## CsYCdCl6 (space group P312)
r2SCAN+rVV10 results
occupation n_5p per Cs atom: 6.0
occupied Cs 5p band centre relative to the VBM: -5.61 eV
occupation n_4d per Y atom: 1.6
occupation n_4d per Cd atom: 10
occupied Cd 4d band centre relative to the VBM: -6.16 eV
occupation n_3p per Cl atom: 5.6

## Rb2NaVOF5 (space group I4mm)
r2SCAN+U results
onset of opposite-spin states below the top of the valence band: 2.36 eV
absolute difference between majority- and minority-spin CBM energies: 0.79 eV